LiCu3Ti2O6 in No. 12 / HSE06 / calculated band gap 2.47 eV
V8O9 in No. 2 / HSE06 / calculated band gap 1.35 eV